an O vacancy with added H near the interface of amorphous HfO2 on amorphous InGaZn4O7, 0.6 Å into the amorphous InGaZn4O7 from interface 1 by HSE06 (remark: one site in one model; a nearby site is lower; a lower state of another sort isn't counted; includes a wider rearrangement of the stack; a lower structure may be missing; the passivant doesn't stay bonded at the defect; its depth differs with its charge; not checked against measurements) → energy change on passivation, atoms exchanged with H$_2$ molecules, Fermi level at midgap of amorphous InGaZn$_4$O$_7$ (negative if exothermic) -2.88 eV
α-GeTe [R3m], interstitial C, with the pure elements as reservoirs by r2SCAN+rVV10 with HSE06 band edges (remark: a lower state may be missing; not checked against measurements) → ΔH$_f$ (E$_F$ = E$_{VBM}$ + E$_g$/2) 2.85 eV, thermodynamically stable charge state at E$_F$ = E$_{VBM}$ + E$_g$/2 -2 e
a shorted capacitor of polar (Pca21) Hf0.5Zr0.5O2 (001) between Ti-ended TiN(111) electrodes, 8 cation planes thick, ordered alloy, rock-salt TiN strained to fit the film, abrupt single-domain model, polarization counted from cubic fluorite, polarized from bottom to top, with one O vacancy between cation planes 3 and 4 from the bottom, on a site that is threefold in the bulk, one per 79 Å², neutral cell, planes counted from the interface that the polarization points away from by r2SCAN+rVV10 (remark: not checked against measurements; the film became distorted at an interface) → mean Bader charge per cation in cation plane 1 2.19 e, mean Bader charge per cation in cation plane 2 2.66 e, mean Bader charge per cation in cation plane 3 2.54 e, mean Bader charge per cation in cation plane 4 2.60 e, mean Bader charge per cation in cation plane 5 2.67 e, mean Bader charge per cation in cation plane 6 2.64 e
CH$_3$CH$_2$C(a) → CH$_3$CHC(a) + H(a) step on the C49-TiSi$_2$(021) slab terminated by Si (bulk cell with a < c < b) by harmonic transition-state theory on rev-vdW-DF2 (remark: this method missed its lab check on barriers) → log10 k$_f$(200 °C) in s⁻¹ 2.7, log10 k$_f$(300 °C) in s⁻¹ 4.4, log10 k$_f$(400 °C) in s⁻¹ 5.6, log10 of the reverse rate coefficient in s⁻¹ per surface site at 300 °C, for unit coverages of the reacting species 6.4
gaseous [BMe2(OtBu)]2 by PBE0-D3(BJ) → interatomic distance between the central boron atom and the carbon atom of the ligand 1.599 angstrom, interatomic distance between the central boron atom and the oxygen atom of the ligand 1.560 angstrom, q$_{IAO}$ of the central B 0.41 e, Bader charge of the central B atom 2.12 e, through-space distance between the two central atoms 2.299 angstrom
cubic boron nitride [No. 216], Ta on the B site ($\mathrm{Ta_{B}}$), N$_{defect}$ = 1e20 cm^-3, charge state +2, free-carrier scattering omitted by PBEsol (partly with r2SCAN force constants) + T-matrix and Boltzmann transport (remark: the same calculation in r2SCAN missed its lab check on dopants that give free carriers; the defect's scattering is probably a little low; from a small supercell, whose images affect the defect strongly) → phonon heat conductivity at a temperature of 200 K 259 W/(m·K), phonon heat conductivity at a temperature of 400 K 247 W/(m·K), phonon heat conductivity at a temperature of 600 K 226 W/(m·K)
monoclinic hafnium(IV) oxide, C at an interstitial site ($\mathrm{C_{i}}$), total magnetization (μB): 0 for q = +2, 1 for q = +1 by HSE06 (remark: such values missed their lab check) → Franck–Condon shift d$_{FC}$ in charge state +2, from the geometry of charge state +1 1.67 eV, Huang–Rhys factor for lattice relaxation after the charge-state change +1 → +2, evaluated in charge state +2 39, effective phonon energy ħΩ in charge state +2, along the +2/+1 configuration coordinate 39 meV, Franck–Condon shift d$_{FC}$ in charge state +1, from the geometry of charge state +2 1.37 eV, Huang–Rhys factor for lattice relaxation after the charge-state change +2 → +1, evaluated in charge state +1 31, effective phonon energy ħΩ in charge state +1, along the +2/+1 configuration coordinate 39 meV
a free-standing (112) film of 8 cation layers cut from tetragonal (P42/nmc) Hf0.5Zr0.5O2, indexed on a 3.6 × 3.6 × 5.2 Å cell, Hf and Zr in alternate planes, with 3 × (O replaced by 2 F) on each face per 37 Å² cell by PBEsol on r2SCAN+rVV10 geometries (remark: not checked against measurements; the film left that phase as it relaxed, and what it became depends on the search) → surface excess energy per unit area, averaged over the top and bottom surfaces and referenced to the crystal and free HF and H$_2$O at 0 K -1.086 J/m2, total energy referenced to the monoclinic (P21/c) bulk crystal and isolated HF and H$_2$O at T = 0 K -204.1 meV per cation, absolute difference in E$_{vac}$ between the top and bottom surfaces 0.01 eV
the Si adatom on Ru/Si-terminated CsCl-type RuSi(110), ideal cut by PBEsol + transition-state theory with r2SCAN vibrations (remark: the same calculation in r2SCAN missed its lab check on pure metals' adatoms) → log10 of the defect diffusivity perpendicular to [001] in cm²/s at 300 °C -6.2, log10 surface mass diffusivity δD [cm³/s], stoichiometric crystal, across [001], 100 °C -20.8, log10 surface mass diffusivity δD [cm³/s], stoichiometric crystal, across [001], 300 °C -17.1, log10 surface mass diffusivity δD [cm³/s], stoichiometric crystal, across [001], 400 °C -16.0
aqueous [VF$_2$(H$_2$O)$_4$]⁺/[VF$_2$(H$_2$O)$_4$] redox couple by r2SCAN-D4/SMD//B3LYP-D4 with 12 explicit outer waters (remark: the method's mean absolute error on like measurements is 0.30 V) → E°_red (vs. SHE) -0.79 V
an isolated pair of neutral He and Co atoms, lowest electronic state found, relative to the separate atoms by scalar-relativistic Hartree-Fock (remark: not checked against measurements) → V(r = 0.05 Å) 10728.0 eV, V(r = 0.07 Å) 6764.8 eV, V(r = 0.1 Å) 3988.8 eV, V(r = 0.125 Å) 2805.4 eV, V(r = 0.15 Å) 2071.0 eV, V(r = 0.2 Å) 1221.3 eV
hexagonal pentatitanium trisilicide [No. 193], W at an interstitial site ($\mathrm{W_{i}}$) by PBEsol on r2SCAN geometries (remark: not checked against measurements; it pushes an atom of Si off its site) → solution energy of W relative to bulk W 2.86 eV